compound & symmetry & case & functional & remark & result \\
\hline
4H-carborundum & - & arsenic–vacancy complex (As_Si–Vac_Si), both on k sites of Si, spin moment 2 μB in charge state -1 and 1 μB in charge state -2 & DD-r²SCAN & the spin is unsure; such values missed their lab check & Franck–Condon energy EFC in final charge state -1, from the ground-state geometry of initial charge state -2 0.37 eV; Huang–Rhys factor in charge state -1, starting from the geometry of charge state -2 5.0; ħΩ (charge -1, -1/-2 configuration coordinate) 65 meV; Franck–Condon energy EFC in final charge state -2, from the ground-state geometry of initial charge state -1 0.38 eV; Huang–Rhys factor in charge state -2, starting from the geometry of charge state -1 5.0; ħΩ (charge -2, -1/-2 configuration coordinate) 68 meV \\
shorted capacitor of wurtzite AlN (0001) on Pt(111) and under Ti-ended TiN(111) & - & 8 cation planes thick, fcc Pt and rock-salt TiN strained to fit the film, abrupt single-domain model, polarized toward the top interface & PBEsol on r²SCAN+rVV10 geometries & the same calculation in HSE06 missed its lab check; an electrode reconstructed & n-type SBH (polarization away from the interface) 2.96 eV; φBn at the interface where P points from the film into the electrode 2.15 eV; hole barrier height for polarization directed away from the interface 1.24 eV; hole Schottky barrier height with polarization pointing toward the interface 2.05 eV \\
monoclinic As2Se3 & P21/c & Cd on As's site, on the 4e site with 3 Se neighbours at a mean 2.42 Å & HSE06 hybrid DFT & not checked against measurements & charge-state transition level (+1/-1) referenced to the VBM 0.69 eV; charge-state transition level (+1/-1) under the CBM 1.35 eV \\
Mo3Si (trimolybdenum silicide) & #223 & vacancy-mediated platinum diffusion, on the Mo sublattice, in a pair with one Mo vacancy & optB86b-vdW on r²SCAN geometries & not checked against measurements; an upper bound; activation energies built on it missed their lab check & Em along [010] 2.90 eV; upper bound on the barrier to 3D long-range migration, Em 3.09 eV; highest transition-state energy among the impurity hops, referenced to the ground-state impurity–vacancy complex 1.73 eV \\
reaction TiCpCl3* + SiCl3* → TiCpCl2* + SiCl4* on Si/Ti-terminated Ti5Si3(0001) & - & - & harmonic transition-state theory on r²SCAN+rVV10//rev-vdW-DF2 & the same calculation in rev-vdW-DF2 missed its lab check on barriers; run without spin, with rev-vdW-DF2's change with spin added; the program warned about an electronic state; an adsorbate's ring lies on the surface, and has nearly left its metal; close to its periodic image, so may depend on the cell's size; only an estimate, as no saddle converged & base-10 logarithm of the per-site reverse rate constant in s⁻¹ at 300 °C and unit coverages -5.2 \\
gaseous EtCOMe & - & name: 2-butanone & binary-encounter-Bethe (BEB) theory on G0W0 levels//ωB97X-D3(BJ) & not checked against measurements & total cross section for ionization by electron impact at 70 eV 12.2 Å²; total cross section for ionization by electron impact at 100 eV 12.1 Å²; total cross section for ionization by electron impact at 200 eV 9.76 Å²; total cross section for ionization by electron impact at 500 eV 5.80 Å²; total cross section for ionization by electron impact at 1000 eV 3.53 Å² \\
a-Ga-Zn-O (cation ratio Ga:Zn = 1:5) & - & O atom (bonded to 4 Zn; 3.20 Å from the defect) at an O vacancy holding one H (charge +1; as H on metal; the missing O was bonded to 4 Zn; nearest metals Zn at 1.8 Å, Zn at 1.9 Å, Zn at 2.6 Å, Zn at 2.7 Å and Zn at 3.1 Å) & r2SCAN meta-GGA & such values missed their lab check; a learned potential made the glass & C_Q (e²qQ/h) of ¹⁷O 2.55 MHz; EFG asymmetry parameter η 0.49 \\
uncovered monoclinic HfO2 (001) & - & etch step Br2(g) → Br (on 1 Hf and 1 O) + Br (on 2 Hf), with the surface's Hf-O formed, and Hf-O parted (Br2 breaking its Br-Br bond), A = 1.06 nm² per surface cell & ωB97M-V//r²SCAN+rVV10 & not checked against measurements; a higher saddle may lie on the way; the saddle covers only a later part of the step; the surface is metastable, as it has a lower form & barrier height measured from the adsorbed state 0.10 eV; transition-state energy vs. reactants at infinite separation -1.07 eV \\
a-In-Zn-O (cation ratio In:Zn = 2:1) & - & Zn atom (bonded to 4 O; 2.44 Å from the defect) at interstitial H (charge -1; as a hydroxyl; nearest metals Zn at 2.3 Å, Zn at 2.4 Å, Zn at 2.7 Å, In at 2.7 Å and In at 3.0 Å) & r2SCAN meta-GGA & such values missed their lab check; a learned potential made the glass; it may ionize in a larger cell; metals trap two of the electrons, and in HSE06 such forms are almost never as stable as charge +1 & C_Q(⁶⁷Zn) 35.7 MHz; EFG asymmetry parameter η 0.32 \\
GeS2 glass & - & one H2O molecule, diffusion bottleneck in a single cell, its center 1.6 Å from the closest atom of the guest-free glass, closest contact d(H–S) = 2.27 Å & transition-state theory on r²SCAN+rVV10 & not checked against measurements; a learned potential made the glass; may hold only below about 10^3 Pa; a lower path may be missing; uncertain by an order of magnitude or more; a real film may be far more permeable & decadic logarithm of the gas permeability coefficient in mol·m⁻¹·s⁻¹·Pa⁻¹ for that cell at infinite dilution and 25 °C -16.3 \\
(001) MgO/BeO superlattice in the rock-salt structure & - & 2 and 1 cation planes in turn, stress-free, space group Cm & r²SCAN+rVV10 & not checked against measurements; the rock-salt cell is probably only metastable; functionals give different forms of the rock-salt cell & average Mg–ligand bond length 2.059 Å; shortest bond distance involving magnesium 1.992 Å; effective coordination number of Mg 5.4; greatest distance of any Mg atom from its ideal site 0.33 Å; average Be–ligand bond length 1.583 Å; shortest bond distance involving beryllium 1.575 Å \\
reaction Ru(acac)2(CO)2* → Ru(acac)2(CO)* + CO* on Ru(0001) precovered with 5.0 O per nm² & - & 1.59 nm² cell, acac: acetylacetonate & harmonic transition-state theory on rev-vdW-DF2 & this method missed its lab check on clean surfaces' barriers; may be too fast, as any rise to the separated fragments isn't counted & log10(k1/s⁻¹), forward step, T = 200 °C 9.5; log10(k1/s⁻¹), forward step, T = 300 °C 10.0; log10(k1/s⁻¹), forward step, T = 400 °C 10.4 \\